Simulation summary

HISS gives W at an interstitial site in monoclinic HfO2 (net spin 1 μB at charge +5 and 0 μB at charge +4) (remark: the spin is unsure; an unsure charge correction; such values missed their lab check) a full width at half maximum of the emission band at 0 K for electron capture at charge +5 of 0.51 eV.
r²SCAN gives interstitial H in BN [F-43m] (net spin 0 μB at charge +1 and 1 μB at charge 0) (remark: such values missed their lab check) a luminescence band width at 0 K for capture of a hole by the defect with charge 0 of 0.57 eV.
HISS predicts that C on the O site in alpha-Al2O3 (net spin 0 μB at charge +2 and 1 μB at charge +1) (remark: it has rearranged away from the named sites; a lower electronic state was found; one charge is never the lowest (negative U); such values missed their lab check) has a luminescence band width at 0 K for capture of a hole by the defect with charge +1 of 0.65 eV.
HISS gives an In self-interstitial in zinc blende InP (net spin 0 μB at charge +3 and 1 μB at charge +2) (remark: such values missed their lab check) a full width at half maximum of the emission band at 0 K for electron capture at charge +3 of 0.17 eV and a luminescence band width at 0 K for capture of a hole by the defect with charge +2 of 0.19 eV.
HISS gives the Ge–Ge complex (Ge_Si–Ge_Si) in beta-Si3N4 (net spin 1 μB at charge -1 and 0 μB at charge -2, in a metastable form at charge -2) (remark: one charge is never the lowest (negative U); such values missed their lab check) a luminescence band width at 0 K for capture of a hole by the defect with charge -2 of 0.68 eV.
r²SCAN gives Tc on the Al site in 2H-AlN (net spin 1 μB at charge +1 and 0 μB at charge 0) (remark: such values missed their lab check) a full width at half maximum of the emission band at 0 K for electron capture at charge +1 of 0.47 eV and a luminescence band width at 0 K for capture of a hole by the defect with charge 0 of 0.48 eV.
DD-r²SCAN predicts that Cr on the Cd site in zinc blende CdTe (net spin 4 μB at charge 0 and 5 μB at charge -1) (remark: such values missed their lab check) has a full width at half maximum of the emission band at 0 K for electron capture at charge 0 of 0.10 eV.
HSE gives the Pt–Se complex (Pt_Si–Se_Si) in diamond cubic Si (net spin 0 μB at charge +2 and 1 μB at charge +1) (remark: such values missed their lab check) a full width at half maximum of the emission band at 0 K for electron capture at charge +2 of 0.12 eV and a luminescence band width at 0 K for capture of a hole by the defect with charge +1 of 0.12 eV.
DD-r²SCAN gives the Mg–vacancy complex (Mg_Si–V_Si) in 4H-SiC (on the quasi-cubic site of Si and the quasi-cubic site of Si, net spin 0 μB at charge 0 and 1 μB at charge -1, in a metastable form at charge -1) (remark: the same atoms are lower as another defect; the spin is unsure; may be a broken-symmetry spin state; such values missed their lab check) a full width at half maximum of the emission band at 0 K for electron capture at charge 0 of 0.36 eV and a luminescence band width at 0 K for capture of a hole by the defect with charge -1 of 0.42 eV.
HSE gives a C self-interstitial in C [Fd-3m] (net spin 1 μB at charge -1 and 0 μB at charge -2, in a metastable form at charge -1) (remark: such values missed their lab check) a full width at half maximum of the emission band at 0 K for electron capture at charge -1 of 0.19 eV and a luminescence band width at 0 K for capture of a hole by the defect with charge -2 of 0.19 eV.
HISS predicts that Ag on the Ga site in ZB GaAs (net spin 2 μB at charge 0 and 1 μB at charge -1) (remark: such values missed their lab check) has a full width at half maximum of the emission band at 0 K for electron capture at charge 0 of 0.11 eV and a luminescence band width at 0 K for capture of a hole by the defect with charge -1 of 0.10 eV.
r²SCAN predicts that N on the O site in bixbyite Y2O3 (net spin 1 μB at charge +4 and 2 μB at charge +3, in a metastable form at charge +3) (remark: it has rearranged away from the named sites; one charge is never the lowest (negative U); a lower electronic state was found; such values missed their lab check) has a full width at half maximum of the emission band at 0 K for electron capture at charge +4 of 0.48 eV.
HISS gives the S–vacancy complex (S_N–V_Ga) in hexagonal GaN (net spin 2 μB at charge 0 and 1 μB at charge -1) (remark: such values missed their lab check) a full width at half maximum of the emission band at 0 K for electron capture at charge 0 of 0.45 eV and a luminescence band width at 0 K for capture of a hole by the defect with charge -1 of 0.44 eV.
DD-r²SCAN predicts that the N–H complex (N_O–H_i) in beta-Ga2O3 [C2/m] (on the O site with 3 Ga neighbours at a mean 1.87 Å, net spin 1 μB at charge +1 and 0 μB at charge 0, in a metastable form at charge 0) (remark: one charge is never the lowest (negative U); the host also self-traps holes; such values missed their lab check) has a luminescence band width at 0 K for capture of a hole by the defect with charge 0 of 0.57 eV.
r²SCAN gives N on the O site in hexagonal La2O3 [P-3m1] (net spin 1 μB at charge 0 and 0 μB at charge -1) (remark: the host also self-traps holes; such values missed their lab check) a luminescence band width at 0 K for capture of a hole by the defect with charge -1 of 0.41 eV.
HSE predicts that N on S's site in 2H-WS2 [P63/mmc] (net spin 1 μB at charge 0 and 0 μB at charge -1) (remark: such values missed their lab check) has a full width at half maximum of the emission band at 0 K for electron capture at charge 0 of 0.06 eV and a luminescence band width at 0 K for capture of a hole by the defect with charge -1 of 0.05 eV.
HSE predicts that Cu on the Hf site in HfSiO4 [I4_1/amd] (net spin 3 μB at charge 0 and 2 μB at charge -1) (remark: the same atoms are lower as another defect; the spin is unsure; such values missed their lab check) has a full width at half maximum of the emission band at 0 K for electron capture at charge 0 of 0.61 eV.
DD-r²SCAN gives Cu on the Ga site in zinc blende GaP [F-43m] (net spin 1 μB at charge -1 and 0 μB at charge -2) (remark: such values missed their lab check) a full width at half maximum of the emission band at 0 K for electron capture at charge -1 of 0.13 eV and a luminescence band width at 0 K for capture of a hole by the defect with charge -2 of 0.13 eV.
r²SCAN gives a S monovacancy in sphalerite (ZnS) (net spin 0 μB at charge +2 and 1 μB at charge +1) (remark: one charge is never the lowest (negative U); such values missed their lab check) a luminescence band width at 0 K for capture of a hole by the defect with charge +1 of 0.29 eV.
HISS predicts that Re on the Ti site in rutile (TiO2) (net spin 0 μB at charge +3 and 1 μB at charge +2) (remark: depends on the cell's size; such values missed their lab check) has a full width at half maximum of the emission band at 0 K for electron capture at charge +3 of 0.56 eV.
DD-r²SCAN predicts that W on In's site next to interstitial O in InGaZnO4 [P2/m] (with its cations ordered, on the In site with 6 O neighbours at a mean 2.19 Å, net spin 1 μB at charge +2 and 0 μB at charge +1, in a metastable form at charge +2) (remark: one charge is never the lowest (negative U); such values missed their lab check) has a full width at half maximum of the emission band at 0 K for electron capture at charge +2 of 0.50 eV.
DD-r²SCAN gives C on Ge's site next to P on Ge's site in diamond-cubic Ge [Fd-3m] (net spin 1 μB at charge 0 and 0 μB at charge -1) (remark: the pair isn't bound at some charges; such values missed their lab check) a luminescence band width at 0 K for capture of a hole by the defect with charge -1 of 0.13 eV.
r²SCAN gives Rh on the Hf site in HfZrO4 [Pc] (net spin 1 μB at charge -2 and 0 μB at charge -3, in a metastable form at charge -2) (remark: the host also self-traps holes; such values missed their lab check) a luminescence band width at 0 K for capture of a hole by the defect with charge -3 of 0.49 eV.
r²SCAN gives Ge on the Al site in zinc blende AlAs [F-43m] (net spin 0 μB at charge +1 and 1 μB at charge 0) (remark: such values missed their lab check) a luminescence band width at 0 K for capture of a hole by the defect with charge 0 of 0.18 eV.